First-principles data

Task: estimate the HSE06 hybrid DFT result for a nearest-neighbor Te_{Si}–O_{i} pair in c-Si (charge +1, spin 1/2, about Cs symmetry, nucleus: Te with 4 Si at 2.58 to 2.68 Å, part of the defect, 2.68 Å from the atom with the most spin) (remark: probably depends on the cell's size; the isotropic part lacks core polarization; in a test radical the isotropic part was over 25% off the all-electron value).
Answer: isotropic ¹²⁵Te hyperfine coupling a -3176 MHz and axial ¹²⁵Te hyperfine coupling b (A∥ = a + 2b) 20.1 MHz

Task: estimate the optB88-vdW on rev-vdW-DF2 geometries result for an ordered monolayer of the amine C10H6F17N (R-NH2 → RNH2*, R = 1H,1H,2H,2H-perfluorodecyl) on clean Co(0001) (areal density 3.81 nm⁻², 2-molecule supercell) (remark: not checked against measurements; noisy by about 0.05 eV).
Answer: work function of the uncoated surface 5.24 eV

Task: estimate the r2SCAN+rVV10 with HSE06 band edges result for a vanadium atom occupying a zinc lattice site in tetragonal MgZnSe2 (P-4m2) (alloy with ordered site occupancies) (remark: such peaks were too low in GaN; this method missed its lab check on levels).
Answer: emission peak if radiative (hole capture at charge 0) 1.24 eV

Q: What does CCSD(T)//ωB97X-D3(BJ) give for the gas-phase dissociative ionization e⁻ + SiCl3(OiPr) → SiCl2(OiPr)⁺ + Cl + 2 e⁻ (remark: not checked against measurements)?
A: The thermochemical threshold energy at 0 K is 11.87 eV.